[a mean-field microkinetic model on r²SCAN+rVV10//rev-vdW-DF2 (worse than guessing on published processes)] AB-type thermal ALD of MoSi2 on silicon-terminated hexagonal MoSi2(10-11) (A = MoI4, B = Si3H8), doses: 10 Pa for 2 s then 100 Pa for 10 s, with 5 s purges (remark: this model missed its lab check; growth from the precursor alone may be false; saturation is unsure, as dense layers rebuild the surface; a dose's limit may be the assumed depth at some temperatures): lower bound of the atomic layer deposition temperature window, scanned over 50–400 °C = 225 °C, upper temperature limit of the ALD window (scanned from 50 to 400 °C) = 225 °C
[a mean-field microkinetic model on RPBE//rev-vdW-DF2 (worse than guessing on published processes)] thermal ALD of Mo on Mo(111) using MoCl4 and Si2H6, doses: 10 Pa for 2 s then 100 Pa for 10 s, with 5 s purges (remark: this model missed its lab check; some by-products' volatility is assumed): lower bound of the atomic layer deposition temperature window, scanned over 50–400 °C = 325 °C, upper temperature limit of the ALD window (scanned from 50 to 400 °C) = 400 °C